hexagonal intermetallic SrAg5 (space group No. 191) by PBEsol -> electron-phonon resistivity at 300 K 7 micro-ohm cm
triclinic NeHg2SbF6 (space group No. 2) by r2SCAN+rVV10 -> crystallographic density D_x 6.25 g/cm3, cohesive energy of the solid 2.78 eV/atom, Fermi-level density of states 0.038 per eV per atom
monoclinic (SCl2)2(I2) (space group No. 12) by rev-vdW-DF2 -> E_form -0.2 eV/atom
hexagonal KBaGe6 (potassium barium germanide) (space group No. 187) by r2SCAN+rVV10 -> spin polarization of the current (negative for minority spin) 0.0 %, v_F (rms) 10.93 10⁵ m/s, ħω_p (minimum over directions) 1.96 eV, resistivity–mean free path product 18.6 10⁻¹⁶ Ω m², product of bulk resistivity and mean free path along the most favourable axis 7.5 10⁻¹⁶ Ω m², resistivity scaling figure of merit ρ_0 × λ (worst axis) 72.5 10⁻¹⁶ Ω m²